Calculated properties

Task: estimate the PBEsol result for Pt₂PdNiGe₄ (Pm) ([001] axis strained uniaxially by -4.5%).
Answer: average volume per atom 15.2 Å³ per atom